Calculated properties

| Formula | System | Method | Remark | Result |
|---|---|---|---|---|
| α-cristobalite SiO2(101) at a single-silanol coverage of 4.9 groups/nm² | etch step (*O)3Sn(OH) + HF(g) → (*O)3SnF + H2O(g) (HF replacing OH; Sn in place of the reacting Si atom), lateral cell size: 1.63 nm² | HSE06-D3(BJ)//r2SCAN+rVV10 | r2SCAN+rVV10 missed its lab check on barriers; a higher saddle may lie on the way; the saddle covers only a later part of the step; the saddle covers only part of the step | reverse barrier (from the adsorbed products) 0.12 eV |
| otherwise H-covered Si(110) | reaction SiH3* + H* → SiH2* + H2(g) (elimination from an adsorbed fragment; the group's H leaves with the other site's H) at two bonded surface atoms (Si-SiH3 and Si-H), 1.25 nm² cell | HSE06-D3(BJ)//r2SCAN+rVV10 with a ωB97M-V cluster correction | not checked against measurements; the path's product lies well above the lowest | reverse barrier (from the adsorbed products) 0.30 eV |
| amorphous InGaZnO4 with 6.9 OH per nm² | etch step *In + *OH + HF(g) + HF(g) → *In-F + HF(g) + H2O(g) (HF turning OH into H2O, with a second HF as the proton's relay, with its F going to In), 1.16 nm² cell | r2SCAN+rVV10 | not checked against measurements; a higher saddle may lie on the way; one patch of a glass that a learned potential made; the saddle covers only a later part of the step; the saddle covers only part of the step; the surface is metastable, as it has a lower form | reverse barrier (from the adsorbed products) 0.09 eV |
| (2×1)-reconstructed Si0.5Ge0.5(100) surface with each dimer atom terminated by one chlorine atom | etch step (*Ge)SiCl3 → *GeCl + SiCl2(g) (SiCl2 leaving; once the site has reacted with 2 HCl), Si center with initial d(Si–Cl) = 2.03, 2.03, 2.04 Å and d(Si–Ge) = 2.43 Å, breaking both the 2.03 and 2.43 Å bonds, cell area 1.22 nm² | HSE06-D3(BJ)//r2SCAN+rVV10 | r2SCAN+rVV10 missed its lab check on barriers; includes the strain of a crowded layer; may include the relief of strain in an etched pit; one random arrangement of the alloy | reverse barrier (from the adsorbed products) 0.54 eV |
| oxygen vacancy near the a-SiO2/a-InGaZnO4 interface (model 2) | 0.4 Å into the amorphous SiO2 from interface 1, total charge +1, reaction: H in the O vacancy → the vacancy + H on a nearby anion | HISS | one path at one site in one model; an end point may not be fully relaxed; may include a change elsewhere in the stack; more than one step, with one saddle converged; the products have a lower arrangement; not checked against measurements | reverse barrier 0.27 eV |
| otherwise H-covered Ge(110) | reaction Ge2H6(g) → GeH3* + GeH3* (dissociative adsorption) at two bonded surface atoms (bare Ge and bare Ge), 1.36 nm² cell | HSE06-D3(BJ)//r2SCAN+rVV10 | r2SCAN+rVV10 missed its lab check on barriers; other bonds change too; the product isn't quite the equation's | reverse barrier 0.92 eV |